Simulation summary

At the DFT-r2SCAN level, the Si vacancy at the C core of the 90° Shockley partial in SiC (F-43m) (Burgers vector 1/6⟨112⟩, line along ⟨110⟩, glide plane (111), core structure: glide set, with the double-period reconstruction, one defect per 12.3 Å of line) (remark: a neighbour fills the vacancy at the core or in the bulk) shows a lowest-energy site to core center distance (q = +1) of 0.5 Å.

According to DFT-PBEsol, the Zr vacancy near the core of the prismatic-plane edge dislocation with b = 1/3⟨11-20⟩ in Zr (#194) (Burgers vector b = 1/3⟨11-20⟩, dislocation line ∥ [0001], glide plane (11̄00), defect spacing along the line 10.2 Å) has a distance from the dislocation core center to the most stable site of 1.6 Å.